Simulation summary

Crystal & Symmetry & Method & Remark & Result \\
\hline
CaNi$_{3}$Se$_{4}$ & P$\bar{6}$m2, #187 & DFT (r2SCAN) & - & computed energy band gap 0.0 eV \\
YZr2Se & P4/nmm & DFT (r2SCAN) & - & largest site-resolved magnetic moment 0.46 Bohr magnetons; volume magnetization μ$_{0M}$ 0.00 T; abs((N_↑ − N_↓)/(N_↑ + N_↓)) at E$_{F}$ 0.00 %; E(lowest non-FM order) − E(FM) -15 meV per magnetic atom \\
NaFeGeO$_{4}$ & Pnma, #62 & DFT (r2SCAN) & - & bulk elastic modulus 142 GPa \\
CoFe4In3O12 & P63/mmc & r2SCAN+U & - & ρ$_{calc}$ 5.92 g cm⁻³; signed distance to the hull of all other phases (positive above) 60 meV atom⁻¹ \\
MgPdBi$_{2}$ & Cmce, #64 & r2SCAN+rVV10 & - & ρ$_{calc}$ 9.33 g cm⁻³; signed distance to the hull of all other phases (positive above) 95 meV atom⁻¹; E$_{coh}$ per atom 3.11 eV atom⁻¹; DOS at E$_{F}$ 0.47 per eV per atom \\
NiAl$_{3}$SiN$_{5}$ & Pmna, #53 & DFT (r2SCAN) & - & total magnetic moment per atom 0.0 Bohr magnetons per atom \\
Sr$_{4}$ScO$_{5}$ & C2/m, #12 & DFT (r2SCAN) & - & ρ$_{calc}$ 4.19 g cm⁻³; signed distance to the hull of all other phases (positive above) 72 meV atom⁻¹; E$_{coh}$ per atom 5.53 eV atom⁻¹; DOS at E$_{F}$ 0.07 per eV per atom \\
monoclinic Na$_{3}$FeF$_{6}$ & - & DFT (r2SCAN) & the magnetic order is undecided & total magnetic moment per atom 0.0 Bohr magnetons per atom \\